DFT results

Within transition-state theory on r2SCAN+rVV10, the reaction C2F3O2* → CF3* + CO2 at a full inhibitor layer of CF3COOH (bound by CF3COOH → C2O2F3* + ½ H2; 5.6 per nm²) on bare TiN(100) (1.78 nm² cell) (remark: this method missed its lab check on layers' densities and losses; a higher saddle may lie on the way; with estimated vibrations) is found to have an Arrhenius activation energy Ea,f of the forward step, T = 250 °C of 2.98 eV, a decadic logarithm of the prefactor k0 (in s⁻¹) for the forward step at 250 °C of 13.2, a lg(k_forward/s⁻¹) at 250 °C of -15.5 and a log10 kr (reverse reaction, kr in s⁻¹) at 250 °C of 2.7.
The reaction C7H5O2* + H* → PhCOOH at a full inhibitor layer of benzoic acid (bound by PhCOOH + OH* → C7H5O2* + H2O; 3.4 per nm²) on amorphous SiO2 with 4.1 OH/nm² (1.45 nm² cell) was studied in ωB97M-V//r2SCAN+rVV10 (remark: r2SCAN+rVV10 missed its lab check on layers' densities and losses; one patch of a glass that a learned potential made; the slab has a lower form), where its reaction energy ΔE, products in the adsorbed state equals 0.80 eV, its E_rxn, separated final state equals 1.82 eV and its E_des of the gaseous product equals 1.02 eV.
H2O adsorbed on a full inhibitor layer of acetic acid (bound by AcOH → C2H3O2* + ½ H2; 6.8 per nm²) on bare Co(0001) (1.47 nm² cell) was studied in r2SCAN+rVV10, where its shortest adsorbate–surface H–O distance (H of the adsorbate, O of the surface) equals 1.74 angstrom and its net charge of the adsorbed molecule by Bader charge analysis equals -0.03 e.
SiCl4 adsorbed on amorphous HfO2 with 6.7 OH/nm² (1.19 nm² cell) was studied in r2SCAN+rVV10 (remark: not checked against measurements; one patch of a glass that a learned potential made), where its adsorption energy of the intact molecule, negative when bound equals -1.48 eV.
The reaction Ru(EtCp)* + H2 → RuH* + EtCpH on amorphous Ta2O5 surface with an OH density of 4.7 nm⁻² and chemisorbed O-Ru(EtCp)* formed when Ru(EtCp)(dmpd) reacts at O-H* and releases Hdmpd (1.27 nm² cell) was studied in HSE06-D3(BJ)//r2SCAN+rVV10 (remark: not checked against measurements; a structure isn't fully relaxed; one patch of a glass that a learned potential made; the precursor's own reaction is doubtful; the slab has a lower form), where its ΔEr for non-interacting reactants going to non-interacting products equals 3.98 eV.
The reaction MoF6 → MoF4* + F* + F* at a full inhibitor layer of pyridine (bound by pyridine → C5H4N* + ½ H2; 4.6 per nm²) on bare Mo(110) (1.54 nm² cell, gas at 10 Pa) was studied in transition-state theory on optB88-vdW//r2SCAN+rVV10 (remark: not checked against measurements; each molecule is taken to wait as the bound ion; from a constrained structure, not a true saddle; the adsorbed precursor is ionized, so this holds only at about one per cell; the inhibitors move aside, over an unknown barrier; the top may be a constrained point on the way into the layer; with estimated vibrations), where its Arrhenius activation energy referenced to the adsorbed state at 400 °C equals 0.95 eV, its log k (base 10, k in s⁻¹) for the surface reaction from the adsorbed state at 400 °C equals 5.1 and its lg(rf / s⁻¹) per site, reverse reaction excluded, T = 400 °C equals 4.1.
Within transition-state theory on optB88-vdW//r2SCAN+rVV10 (no better than guessing on published processes), the initial uptake of tetrakis(tert-butoxo)hafnium with no inhibitor on bare Cu(111) versus bare amorphous HfO2 (precursor at 10 Pa) (remark: r2SCAN+rVV10 missed its lab check on sticking probabilities; first steps on ideal surfaces, not a film's selectivity; one patch of a glass that a learned potential made; the limits are for a further step that takes 1 s or no time; this approach missed its lab check on selectivity; uptake on bare HfO2 may be too high) is found to have a lower limit of the log₁₀ uptake-rate ratio, Cu(111) to bare HfO2, at 250 °C of -4.0, a lower limit of the log₁₀ uptake-rate ratio, Cu(111) to bare HfO2, at 350 °C of -6.5, an upper limit of the common logarithm of the uptake rate on Cu(111) relative to bare HfO2 at 250 °C of -1.0 and an upper limit of the common logarithm of the uptake rate on Cu(111) relative to bare HfO2 at 350 °C of -2.1.
Within r2SCAN+rVV10, the reaction Ru(tmm)(CO)3 → Ru(tmm)(CO)2* + CO* (Ru(tmm)(CO)3 = tricarbonyl(trimethylenemethane)ruthenium) at a full inhibitor layer of trichloro(propyl)silane (bound by Si(nPr)Cl3 → SiC3H7Cl2* + Cl*; 2.0 per nm²), less one molecule per cell, on bare copper(111) (1.48 nm² cell) (remark: not checked against measurements; a higher saddle may lie on the way; the inhibitors move aside, over an unknown barrier) is found to have an inhibitor-induced shift in transition-state energy (inhibited minus uninhibited surface, each at its best site) of -0.18 eV.